{"formula": "Y4Sb2Te3", "sg": "P-43m", "xc": "PET-MAD-S 1.6 (machine-learned potential)", "elastic stiffness c11 [GPa]": 27.23, "elastic stiffness c12 [GPa]": 41.74, "elastic stiffness c44 [GPa]": 3.06}
{"formula": "bcc indium metal", "case": "started as I4/mmm", "xc": "PET-MAD-S 1.6 (machine-learned potential)", "elastic stiffness c11 [GPa]": 28.27, "elastic stiffness c12 [GPa]": 37.73, "elastic stiffness c44 [GPa]": 3.82, "energy relative to bcc [meV per atom]": 0.00}